Computed values

According to transition-state theory on optB88-vdW//r²SCAN+rVV10, the reaction Ru(EtCp)(NC4H4) → Ru(EtCp)* + NC4H4* (Ru(EtCp)(NC4H4) = (ethylcyclopentadienyl)(pyrrolyl)ruthenium) on clean (001) surface of C54-type TiSi2 (surface cell area 1.57 nm², p = 10 Pa) (remark: r2SCAN+rVV10 missed its lab check on sticking probabilities; a higher saddle may lie on the way; the adsorbed molecule has a nearly broken bond; the slab has a lower form) has a base-10 logarithm of the unimolecular rate constant from the adsorbed state in s⁻¹ at 250 °C of 8.8. According to ωB97M-V//r²SCAN+rVV10 with a CCSD(T) cluster correction, the etch step (*Si)2(*SiF)GeF + HF(g) → (*Si)(*SiF)GeF2 + *SiH (HF breaking the Ge-Si back bond; Ge in place of the reacting Si atom) on Si(100)-(2×1), with one F on each dimer atom (1.18 nm² cell) (remark: not checked against measurements) has an adsorption energy E_ads prior to reaction, with negative values for exothermic adsorption of -0.50 eV and a reaction energy from the separated reactants to the product of 0.18 eV. At the HSE06 level, Mg on Si's site next to a vacancy of O in alpha-quartz SiO2 (P3221) (charge +1, spin 1/2, about C1 symmetry, nucleus: O with 2 Si at 1.60 to 1.63 Å, 2.51 Å from the atom with the most spin) (remark: HSE06, which gave the structure, may spread the hole too far) shows a smallest-magnitude principal value of the ¹⁷O hyperfine tensor of 7.77 MHz, a ¹⁷O principal hyperfine coupling constant (middle by magnitude) of 7.92 MHz, a largest-magnitude principal value of the ¹⁷O hyperfine tensor of -25.2 MHz and a core-polarisation term of the isotropic ¹⁷O HFCC of 8.98 MHz. At the r²SCAN-D4//ωB97X-D3(BJ) level, the gas-phase dissociation ScCp → Sc + Cp (remark: not checked against measurements) shows a BDE at 0 K of 3.94 eV.